Computed values

| crystal | case | functional | remark | result |
|---|---|---|---|---|
| Si(100)-(2×1), with one H on each dimer atom | band of the symmetric C-H stretch of CH2 bonded to two C (mixed with the symmetric C-H stretch of CH2 bonded to C and Si; one mode per cell) at the reacting site after the step Si-H* + Si(nPr)(OMe)3 → Si-Si(nPr)(OMe)2* + MeOH, 1.2 nm² cell | PBEsol | the product may have lower forms | mean length of the stretching bonds 1.110 Å |
| a-SiO$_2$ terminated by OH at an areal density of 4.1 nm⁻² | band of the antisymmetric Si-O stretch of O bonded to two Si (one mode per cell) at the reacting site after the step O-H* + Si(nPr)Cl3 → O-Si(nPr)Cl2* + HCl, A$_{cell}$ = 1.5 nm² | rev-vdW-DF2 | one small patch, and a learned potential made the glass; the product may have lower forms | mean length of the stretching bonds 1.625 Å |
| hydroxylated monoclinic HfO$_2$($\bar{1}$11) with terminal and bridging OH densities of 2.3 and 2.3 nm⁻² respectively | band of the symmetric C-H stretch of CH3 bonded to Si (the higher in wavenumber of 2 such; one mode per cell) at the reacting site after the step O-H* + SiMe2(NMe2)2 → O-SiMe2(NMe2)* + HNMe2, A$_{cell}$ = 1.3 nm² | r2SCAN+rVV10 | the product may have lower forms | mean length of the stretching bonds 1.094 Å; Cartesian force constant between the bond's two atoms (along the bond) 30.0 eV/Å² |
| β-Si$_3$N$_4$(0001) surface terminated with 6.0 NH$_2$ and 6.0 NH per nm² | band of the symmetric N-H stretch of weakly hydrogen-bonded NH2 bonded to Si (5 modes per cell) at the reacting site before the step Mo(CO)6 → Mo(CO)5* + CO, A$_{cell}$ = 1.5 nm² | PBEsol | - | mean length of the stretching bonds 1.023 Å |
| Si0.5Ge0.5(100), with OH on each dimer's Si and H on its Ge, on alternate sides of the row | band of the Ge-H stretch of GeH bonded to Ge and two Si (mixed with the Ge-H stretch of GeH bonded to two Ge and Si; 2 modes per cell), A$_{cell}$ = 1.2 nm² | r2SCAN+rVV10 | one random arrangement of the alloy | mean length of the stretching bonds 1.544 Å; Cartesian force constant between the bond's two atoms (along the bond) 14.7 eV/Å²; share of the named motion in the band 77 % |
| adsorbate-free Ru(0001) | band of the Ru-N stretch of NH bonded to C and Ru (one mode per cell) at the reacting site after the step aniline → NHPh* + H* (aniline dissociates at a bond to H), A$_{cell}$ = 1.0 nm² | r2SCAN+rVV10 | the product may have lower forms | mean length of the stretching bonds 2.132 Å; Cartesian force constant between the bond's two atoms (along the bond) 5.9 eV/Å²; share of the named motion in the band 57 % |
| Ge(100)-(2×1), with one OH and one H on each dimer, and every OH on the same side of the row | band of the Ge-O stretch of OH bonded to Ge (one mode per cell) at the reacting site before the step O-H* + MoO2Cl2 → O-MoO2Cl* + HCl, 1.3 nm² cell | PBEsol | - | mean length of the stretching bonds 1.805 Å |
| saturated AlN(10$\bar{1}$0) with one Al–NH$_2$ bond per topmost Al and one N–H bond per topmost N | band of the antisymmetric N-H stretch of weakly hydrogen-bonded NH2 bonded to Al (4 modes per cell) at the reacting site before the step N-H* + Hf(NMe2)4 → N-Hf(NMe2)3* + HNMe2, A$_{cell}$ = 0.9 nm² | rev-vdW-DF2 | - | mean length of the stretching bonds 1.023 Å |
| hydroxylated α-Al$_2$O$_3$(0001) surface with 15.3 bridging OH groups per nm² | band of the O-H stretch of hydrogen-bonded OH bonded to two Al (one mode per cell) at the reacting site after the step O-MoF5* + H2O → O-MoF4(OH)* + HF (earlier: MoF6 binds at O-H and loses F as HF), A$_{cell}$ = 1.4 nm² | r2SCAN+rVV10 | the product may have lower forms | mean length of the stretching bonds 0.962 Å; Cartesian force constant between the bond's two atoms (along the bond) 48.4 eV/Å²; hydrogen-bond length from H to O 1.93 Å |